According to r²SCAN, LaSc7Au8Ge8 (No. 156) has a K_0 of 107 GPa.
According to r²SCAN, MnCoRhSb (No. 129) has a K_0 of 177 GPa.
At the r²SCAN level, Ti2Cu12O (No. 147) shows a K_0 of 165 GPa.
At the r²SCAN+rVV10 level, Li2CaMg2GeTe2 (No. 166) shows a K_0 of 42 GPa.